DFT results

crystal & symmetry & theory & result \\
\hline
CoNi₅Pt₂ & C2/m & r²SCAN & Co 3d projected DOS at the Fermi level (states/eV per Co atom) 1.18; Ni 3d projected DOS at the Fermi level (states/eV per Ni atom) 1.05; Pt 5d projected DOS at the Fermi level (states/eV per Pt atom) 0.46 \\
Rh2Pt3Cu & P4/mmm & r²SCAN & Rh 4d projected DOS at the Fermi level (states/eV per Rh atom) 1.55; Pt 5d projected DOS at the Fermi level (states/eV per Pt atom) 0.98; Cu 3d projected DOS at the Fermi level (states/eV per Cu atom) 0.33 \\
SrLa₃Ga₂ & Pmc2₁ & r²SCAN & Sr 4d projected DOS at the Fermi level (states/eV per Sr atom) 0.29; La 5d projected DOS at the Fermi level (states/eV per La atom) 0.76; La 4f projected DOS at the Fermi level (states/eV per La atom) 0.065; Ga 4s projected DOS at the Fermi level (states/eV per Ga atom) 0.018; Ga 4p projected DOS at the Fermi level (states/eV per Ga atom) 0.26 \\
YMg₂Ag & Cmcm & r²SCAN & Y 4d projected DOS at the Fermi level (states/eV per Y atom) 1.29; Ag 4d projected DOS at the Fermi level (states/eV per Ag atom) 0.030 \\
Ba₃ScIn₄ & P4/mmm & r²SCAN & Ba 5d projected DOS at the Fermi level (states/eV per Ba atom) 0.48; Sc 3d projected DOS at the Fermi level (states/eV per Sc atom) 0.80; In 5s projected DOS at the Fermi level (states/eV per In atom) 0.048; In 5p projected DOS at the Fermi level (states/eV per In atom) 0.68 \\
La₂Ru₃RhSi₄ & P-4m2 & r²SCAN & La 5d projected DOS at the Fermi level (states/eV per La atom) 0.62; La 4f projected DOS at the Fermi level (states/eV per La atom) 0.067; Ru 4d projected DOS at the Fermi level (states/eV per Ru atom) 0.42; Rh 4d projected DOS at the Fermi level (states/eV per Rh atom) 0.24; Si 3p projected DOS at the Fermi level (states/eV per Si atom) 0.23 \\
Zr₂Ni₃Ge & P6₃/mmc & r²SCAN & Zr 4d projected DOS at the Fermi level (states/eV per Zr atom) 1.04; Ni 3d projected DOS at the Fermi level (states/eV per Ni atom) 0.58; Ge 4s projected DOS at the Fermi level (states/eV per Ge atom) 0.040; Ge 4p projected DOS at the Fermi level (states/eV per Ge atom) 0.16 \\
BaCrSe₃ & C222₁ & r2SCAN+rVV10 & Ba 5d projected DOS at the Fermi level (states/eV per Ba atom) 0.10; Cr 3d projected DOS at the Fermi level (states/eV per Cr atom) 0.33; Se 4p projected DOS at the Fermi level (states/eV per Se atom) 0.68 \\
Ag₄Zn₈Al & Pmm2 & r²SCAN & Ag 4d projected DOS at the Fermi level (states/eV per Ag atom) 0.037; Zn 3d projected DOS at the Fermi level (states/eV per Zn atom) 0.005; Al 3p projected DOS at the Fermi level (states/eV per Al atom) 0.33 \\
ZrRh₆In₅ & Cmmm & r²SCAN & Zr 4d projected DOS at the Fermi level (states/eV per Zr atom) 0.29; Rh 4d projected DOS at the Fermi level (states/eV per Rh atom) 0.34; In 5s projected DOS at the Fermi level (states/eV per In atom) 0.026; In 5p projected DOS at the Fermi level (states/eV per In atom) 0.16 \\
ZrTaSb & I4/mmm & r²SCAN & Zr 4d projected DOS at the Fermi level (states/eV per Zr atom) 0.67; Ta 5d projected DOS at the Fermi level (states/eV per Ta atom) 0.49; Sb 5s projected DOS at the Fermi level (states/eV per Sb atom) 0.010; Sb 5p projected DOS at the Fermi level (states/eV per Sb atom) 0.084 \\
Hf₃InC₂ MAX phase & - & r²SCAN & Hf 5d projected DOS at the Fermi level (states/eV per Hf atom) 0.35; In 5s projected DOS at the Fermi level (states/eV per In atom) 0.033; In 5p projected DOS at the Fermi level (states/eV per In atom) 0.16; C 2p projected DOS at the Fermi level (states/eV per C atom) 0.042 \\
LaGaN & R-3m & r²SCAN & La 5d projected DOS at the Fermi level (states/eV per La atom) 0.013; La 4f projected DOS at the Fermi level (states/eV per La atom) 0.014; Ga 4s projected DOS at the Fermi level (states/eV per Ga atom) 0.003; Ga 4p projected DOS at the Fermi level (states/eV per Ga atom) 0.051; N 2p projected DOS at the Fermi level (states/eV per N atom) 0.006 \\
Sr₃Pt₄Zn₄ & Immm & r²SCAN & Sr 4d projected DOS at the Fermi level (states/eV per Sr atom) 0.36; Pt 5d projected DOS at the Fermi level (states/eV per Pt atom) 0.21; Zn 3d projected DOS at the Fermi level (states/eV per Zn atom) 0.009 \\
Mn3NiRh12 & P4/mmm & r²SCAN & Mn 3d projected DOS at the Fermi level (states/eV per Mn atom) 0.57; Ni 3d projected DOS at the Fermi level (states/eV per Ni atom) 0.93; Rh 4d projected DOS at the Fermi level (states/eV per Rh atom) 1.14 \\
Sr₃PtAl₃Ge₂ & P-62m & r²SCAN & Sr 4d projected DOS at the Fermi level (states/eV per Sr atom) 0.27; Pt 5d projected DOS at the Fermi level (states/eV per Pt atom) 0.13; Al 3p projected DOS at the Fermi level (states/eV per Al atom) 0.40; Ge 4s projected DOS at the Fermi level (states/eV per Ge atom) 0.007; Ge 4p projected DOS at the Fermi level (states/eV per Ge atom) 0.42 \\
NbW2Ir3 & P4/mmm & r²SCAN & Nb 4d projected DOS at the Fermi level (states/eV per Nb atom) 0.67; W 5d projected DOS at the Fermi level (states/eV per W atom) 0.58; Ir 5d projected DOS at the Fermi level (states/eV per Ir atom) 0.32 \\
YMgIn & P-62m & r²SCAN & Y 4d projected DOS at the Fermi level (states/eV per Y atom) 0.26; In 5s projected DOS at the Fermi level (states/eV per In atom) 0.001; In 5p projected DOS at the Fermi level (states/eV per In atom) 0.081 \\
SrAu₆Ge₂ & P4/mmm & r²SCAN & Sr 4d projected DOS at the Fermi level (states/eV per Sr atom) 0.28; Au 5d projected DOS at the Fermi level (states/eV per Au atom) 0.087; Ge 4s projected DOS at the Fermi level (states/eV per Ge atom) 0.078; Ge 4p projected DOS at the Fermi level (states/eV per Ge atom) 0.31 \\
LaTi₂Zn₉ & R-3m & r²SCAN & La 5d projected DOS at the Fermi level (states/eV per La atom) 0.57; La 4f projected DOS at the Fermi level (states/eV per La atom) 0.076; Ti 3d projected DOS at the Fermi level (states/eV per Ti atom) 0.98; Zn 3d projected DOS at the Fermi level (states/eV per Zn atom) 0.008 \\
SrAgAuIn & R3m & r²SCAN & Sr 4d projected DOS at the Fermi level (states/eV per Sr atom) 0.40; Ag 4d projected DOS at the Fermi level (states/eV per Ag atom) 0.051; Au 5d projected DOS at the Fermi level (states/eV per Au atom) 0.086; In 5s projected DOS at the Fermi level (states/eV per In atom) 0.054; In 5p projected DOS at the Fermi level (states/eV per In atom) 0.85 \\
Ca₄Ag₃Zn & Pmm2 & r²SCAN & Ca 3d projected DOS at the Fermi level (states/eV per Ca atom) 0.53; Ag 4d projected DOS at the Fermi level (states/eV per Ag atom) 0.024; Zn 3d projected DOS at the Fermi level (states/eV per Zn atom) 0.005 \\
Y₃PtSi₃ & C2/m & r²SCAN & Y 4d projected DOS at the Fermi level (states/eV per Y atom) 0.79; Pt 5d projected DOS at the Fermi level (states/eV per Pt atom) 0.26; Si 3p projected DOS at the Fermi level (states/eV per Si atom) 0.26 \\
Ta₄GaC₂ & Cmcm & r²SCAN & Ta 5d projected DOS at the Fermi level (states/eV per Ta atom) 0.54; Ga 4s projected DOS at the Fermi level (states/eV per Ga atom) 0.007; Ga 4p projected DOS at the Fermi level (states/eV per Ga atom) 0.13; C 2p projected DOS at the Fermi level (states/eV per C atom) 0.086 \\